compound; case; method; remark; result
chlorinated rutile TiO2(110), with 2.6 terminal Cl and 2.6 bridging Cl per nm²; "surface Ti atom (bonded to 4 O and 2 Cl; 2.6 Å below the surface's top heavy atom)"; r2SCAN ΔSCF on r2SCAN+rVV10 geometries; "its lab check passed, but had no case like this; its calibration, in a metal, may not carry over; less sure, as electrons probably drifted into a level that the hole pulls down; less sure for a transition metal in a compound"; core-level Ti 2p3/2 binding energy (from the vacuum level, calibrated to one measured line) 464.21 eV
gaseous tetrakis(dimethylamido)titanium (Ti(NMe2)4); Ti atom (bonded to 4 N), isolated molecule; r2SCAN ΔSCF on r2SCAN+rVV10 geometries; "its calibration, in a metal, may not carry over; less sure for a transition metal in a compound"; core-level Ti 2p3/2 binding energy (from the vacuum level, calibrated to one measured line) 460.57 eV
clean TiN(100); "surface Ti atom (bonded to 5 N, and to Cl of the adsorbate; level with the adsorbate-free surface's top heavy atom) beside the adsorbed product of the step SiMe3Cl → SiMe3* + Cl*, adsorbed at an areal density of 0.86/nm²"; r2SCAN ΔSCF on r2SCAN+rVV10 geometries; "its lab check passed, but had no case like this; its calibration, in a metal, may not carry over; the product may have lower forms"; core-level Ti 2p3/2 binding energy (from the Fermi level, calibrated to one measured line) 455.15 eV
metal-insulator-metal stack of monoclinic (010) HfO2 with (001) TiN electrodes; "Ti atom (bonded to 6 N at 2.09 to 2.14 Å; 4.2 Å into the electrode from the electrode's outer plane) in a stack"; r2SCAN ΔSCF; "atoms' shifts narrowly missed their lab check; one small model of the interface; the stack has a lower, rebuilt form"; "core-level Ti 2p3/2 binding energy (from the Fermi level, calibrated to one measured line) 455.08 eV; core-level Ti 2p binding-energy shift (relative to the mean line inside the electrode) -0.01 eV"
pristine molybdenum (110) substrate; Ti atom (bonded to 4 Cl, and to 2 Mo of the surface) of intact adsorbed TiCl4, adsorbed at an areal density of 0.89/nm²; PBEsol ΔSCF on r2SCAN+rVV10 geometries; "its lab check passed, but had no case like this; partly dissociated, with a bond stretched by over 18%; its calibration, in a metal, may not carry over; at best metastable, as a reacted form is lower; less sure for a transition metal in a compound"; core-level Ti 2p3/2 binding energy (from the Fermi level, calibrated to one measured line) 454.17 eV
bare TiSi2 (001) substrate (C54 phase); "surface Ti atom (bonded to 8 Si, and to Cl and Ti of the adsorbate; level with the adsorbate-free surface's top heavy atom; one of 2 alike) beside reacted TiCl4 (split into Cl3Ti (on Si and Ti) and Cl (on Ti)), adsorbed at an areal density of 0.64/nm²"; RPBE ΔSCF on r2SCAN+rVV10 geometries; "its lab check passed, but had no case like this; the thin slab distorts; the surface is metastable, as it has a lower form; its calibration, in a metal, may not carry over; other products may be lower"; core-level Ti 2p3/2 binding energy (from the Fermi level, calibrated to one measured line) 453.97 eV
(010)-oriented monoclinic ZrO2 between two (001)-oriented TiN electrodes with O added at an areal density of 5.5 nm⁻²; "Ti atom (bonded to 3 O at 1.89 to 2.07 Å and 4 N at 2.16 to 2.41 Å; 0.7 Å outside the electrode's outer plane) in a stack"; LAK ΔSCF on r2SCAN geometries; "atoms' shifts narrowly missed their lab check; one small model of the interface"; "core-level Ti 2p3/2 binding energy (from the Fermi level, calibrated to one measured line) 456.48 eV; core-level Ti 2p binding-energy shift (relative to the mean line inside the electrode) 1.56 eV"
amorphous HfO2 capacitor with Ti3AlC(001) electrodes; "Ti atom (bonded to 1 O at 1.95 Å, 1 C at 2.06 Å and 4 Al at 2.79 to 3.04 Å; in the electrode's outer plane) in a stack"; r2SCAN ΔSCF; "atoms' shifts narrowly missed their lab check; one small model of the interface; the stack's own moments are left out"; "core-level Ti 2p3/2 binding energy (from the Fermi level, calibrated to one measured line) 454.54 eV; core-level Ti 2p binding-energy shift (relative to the mean line inside the electrode) 0.32 eV"